Computed values

RPBE gives Li8Na4HgPb3 (space group Pm-3m) (remark: doubtful: it includes the strain energy of another functional's geometry) an E_form of -0.26 eV atom⁻¹.